Computed values

A N interstitial defect in InGaZnO4 (indium gallium zinc oxide) [P2/m, #10] (no cation disorder, net spin moment per supercell 0 μB in charge state +5 and 1 μB in charge state +4) was studied in DD-r2SCAN (remark: a lower electronic state was found; one charge is never the lowest (negative U); an unsure charge correction; such barriers missed their lab check, and real ones can be far lower), where its classical barrier to hole trapping by the defect in charge state +4, from configuration-coordinate curves equals 0.21 eV and its hole capture barrier from Marcus theory (initial charge state +4) equals 0.16 eV.

An O atom (bonded to 1 In, 1 Ga and 2 Zn; 3.16 Å from the defect) at interstitial H (charge -1; as a hydroxyl; nearest metals Zn at 2.7 Å, In at 2.8 Å, In at 2.8 Å, In at 2.8 Å and Zn at 2.9 Å) in amorphous 5:1:3 indium-gallium-zinc oxide was studied in DFT (r2SCAN) (remark: such values missed their lab check; a learned potential made the glass; it may ionize in a larger cell; metals trap two of the electrons, and in HSE06 such forms are almost never as stable as charge +1; includes a lasting rearrangement of the glass), where its nuclear quadrupole coupling constant C_Q of ¹⁷O equals 2.38 MHz and its quadrupolar asymmetry equals 0.48.